formula & theory & stable charge state at midgap Fermi level [e] & largest stable q (signed) [e] & most negative thermodynamically stable charge [e] \\
\hline
P_S in free-standing monolayer 2H-MoS$_{2}$ & dielectric-dependent range-separated hybrid r2SCAN & -1 & 0.00 & -1 \\
isolated chlorine adatom on an unsupported 2H-WSe$_{2}$ monolayer & DFT-HSE06 & -1 & 0.00 & -1 \\
Os on Mo's site in free-standing monolayer 2H-MoTe2 & dielectric-dependent range-separated hybrid r2SCAN & 0.00 & 2 & -1 \\